First-principles data

[PBEsol] HfWZn₄ in F4̄3m, no. 216, neutral N in an interstitial position, 24-atom cell: density of states N(E) averaged over approximately E_F ± 0.4 eV = 0.425 states/eV per atom
[r2SCAN0] Mg₄STe₃ in Cm, no. 8: theoretical bandgap = 3.6 eV
[r²SCAN] La₂SbTe₃(100) surface in P4/nmm, no. 129, 6.6 Å film: average nearest-neighbor distance = 3.134 Å, vertical distance between the film's topmost and bottommost nuclei = 4.588 Å, minimum nearest-neighbour distance = 3.058 Å
[AM05] Pd3Sn2S2 in I213, Te substituting for S, 1 in 8: density of states N(E) averaged over approximately E_F ± 0.4 eV = 0.341 states/eV per atom